DFT results

TaNb5Mo6 (space group C2/m, #12), Hf_{Nb} center (site 3 of 3), sublattice concentration 1/10 by PBEsol => density of states within about 0.4 eV of the Fermi level 0.760 states/eV per atom
PdSbF6 (space group Fm-3m, #225), neutral Pd_{i} center, supercell size: 32 atoms by r2SCAN => density of states within about 0.4 eV of the Fermi level 0.840 states/eV per atom
SrSnS2F (space group P4/nmm, #129), neutral V_{Sr} center, supercell size: 40 atoms by r2SCAN (remark: doubtful) => density of states within about 0.4 eV of the Fermi level 0.258 states/eV per atom
ZrVPt6 (space group P4/mmm, #123), neutral Vac_{Pt} center (next to 8 Pt, 2 V and 2 Zr), supercell size: 32 atoms by r2SCAN+D3(BJ) => density of states within about 0.4 eV of the Fermi level 0.570 states/eV per atom, spin polarisation near the Fermi level 47.44 %, net spin moment of the cell 6.359 μB, largest spin moment on one atom 1.831 μB
Y3SeS2 (space group P-3m1) by OFR2 => density of states within about 0.4 eV of the Fermi level 0.489 states/eV per atom
MgPd5 (space group R32, #155), Au_{Pd} center (next to 2 Mg and 10 Pd), sublattice concentration 1/20 by r2SCAN-L => density of states within about 0.4 eV of the Fermi level 1.191 states/eV per atom
Mg5Zn4Al4 (space group P-1), neutral Al-on-Zn antisite, 26-atom cell by HSE06 => density of states within about 0.4 eV of the Fermi level 0.353 states/eV per atom
La2MnIr3P4 (space group P-4m2, #115), neutral Mn_{P} center (site 1 of 3), supercell size: 30 atoms by r2SCAN => density of states within about 0.4 eV of the Fermi level 0.461 states/eV per atom, spin polarisation near the Fermi level 7.21 %, net spin moment of the cell 13.39 μB, largest spin moment on one atom 3.587 μB
Au4AgCu2Sn5 (space group P3m1, #156) by HSE06 => density of states within about 0.4 eV of the Fermi level 0.323 states/eV per atom
Au3Cu8 (space group C2/m, #12) by vdW-DF2 => density of states within about 0.4 eV of the Fermi level 0.287 states/eV per atom
TiPtSe3Te (space group P3m1, #156), Sb_{Pt} center, sublattice concentration 1/4 by r2SCAN-L => density of states within about 0.4 eV of the Fermi level 0.478 states/eV per atom
Ta3Nb2CrC6 (space group P3m1, #156) by HSE06 => density of states within about 0.4 eV of the Fermi level 0.245 states/eV per atom, spin polarisation near the Fermi level -9.77 %, largest spin moment on one atom 2.503 μB
NbMo3C2N2 (space group P-6m2, #187), neutral V_{Mo} center (next to 6 C), supercell size: 32 atoms by mBEEF => density of states within about 0.4 eV of the Fermi level 0.344 states/eV per atom
ScAlGeSe (space group I-4m2, #119) by optB88-vdW => density of states within about 0.4 eV of the Fermi level 0.383 states/eV per atom, energy of mixing from Sc2GeSe and Al2GeSe in the P4/mmm structure 84.80 meV/atom
Sc3Cu2Zn (space group P4/mmm, #123), Pd_{Cu} center, doped with 25% palladium by MS-PBEl => density of states within about 0.4 eV of the Fermi level 0.696 states/eV per atom
Sc6O5 (space group C2/m, #12) by HSE06 => density of states within about 0.4 eV of the Fermi level 0.384 states/eV per atom